Q: What does LAK with a full core hole on r2SCAN geometries give for an O atom (neighbours In at 2.10 Å (which has 5 O), In at 2.12 Å (5 O), In at 2.13 Å (5 O); 2.85 Å from the defect) at an O vacancy (charge +2; the missing O was bonded to 1 In, 1 Ga and 1 Zn; nearest metals Zn at 2.3 Å, In at 2.6 Å, Ga at 2.7 Å, Zn at 3.2 Å and In at 3.4 Å) in amorphous InGaZnO4 (1 eV broadening, energies calibrated against the measured ZnO peak) (remark: such values missed their lab check; a learned potential made the glass)?
A: The O K-edge onset energy (σ = 0.25 Mb) is 531.16 eV, the E_centroid (O K-edge XAS, 528–548 eV) is 538.28 eV, the oxygen K-edge absorption peak energy (1st of 3 peaks) is 532.7 eV, the O K-edge XAS peak position (peak 2 of 3) is 539.8 eV and the position of the 3rd of 3 oxygen K-edge X-ray absorption peaks is 543.0 eV.